DFT results

Q: What does TASK give for the (11-20) face of Ca2SnTe3 in P-3m1, #164 (11.1 Å film)?
A: The EA is 2.35 eV.

Task: estimate the HSE06@PBE result for the (010) face of In2AlSb3 in Imm2, #44 (6.8 Å film).
Answer: EA 4.23 eV

Q: What does HSE06+D3 give for a two-dimensional (2D) nanosheet of HgGaTeI in P3m1, #156 (1 layer) (remark: doubtful)?
A: The EA is 3.61 eV.

Q: What does r2SCAN give for the (110) face of Rb2Te5 in C2/m, #12 (6.7 Å film)?
A: The EA is 2.63 eV.

Task: estimate the HISS+SOC result for the (100) face of CdHg2SeTe2 in Cmc21, #36 (13.5 Å film).
Answer: EA 4.28 eV

Task: estimate the AM05 result for the (110) face of Pb5S4Se in I4/m, #87 (13.3 Å film).
Answer: EA 3.29 eV

Q: What does r2SCAN give for the (001) face of SiGe in Fmmm, #69 (14.6 Å film, hydrogen-capped)?
A: The EA is 3.70 eV.

Task: estimate the HSE06+D3 result for a sheet of TeAsI in P21/m (4 layers).
Answer: EA 4.36 eV

Task: estimate the HISS result for a (100) slab of HgTlCl (about 9 Å thick (on the ordered crystal's own axes), with I for the outermost Cl).
Answer: EA 4.01 eV

Task: estimate the PBEsol result for the (010) face of β-UCdO4 (3.5 Å film).
Answer: EA 4.57 eV

Q: What does vdW-DF3-opt2 give for the (010) face of HgZn2Te3 in Imm2, #44 (6.6 Å film)?
A: The EA is 4.02 eV.

Task: estimate the r2SCAN result for the (010) face of K2PdF3Br in Amm2, #38 (9.9 Å film).
Answer: EA 3.92 eV